Simulation summary

formula, symmetry, case, theory, remark, calculated minimum direct band gap [eV], measured
GeAsSe, #52, -, HSE06+D3(BJ), -, 2.095, -
ThCl4, I41/amd, -, r2SCAN+rVV10, -, 4.199, -
GaB2N2As, #8, "(010) face, 6.0 Å film", DFT (LDA), "doubtful: the cells may differ in a second way, such as a distortion that only some of them made, so their differences needn't come from the stated change", 1.748, -
BeZn2S3, #156, "(11-20) face, 3.7 Å film", DFT-PBEsol, -, 3.374, -
CaLaAlO4, I4mm, "(100) surface, 3.7 Å film", HSE06@PBE, -, 4.633, -
PtPdSe4, #14, "(010) face, 11.8 Å film", HSE06@PBE, -, 0.972, -
3R-WS2, R3m, "sheet, 1 layer", DFT (LDA), -, 1.962, "bulk WS2 (3R, R3m): smallest direct gap = 2.06 eV (77 K, A exciton transition energy, exciton binding not added)"
β-Si3N4, P63/m, "(0001) surface, 7.3 Å film", hybrid DFT (HSE06), -, 3.177, "bulk Si3N4 (γ, spinel, Fd-3m): band gap = 5.05 eV"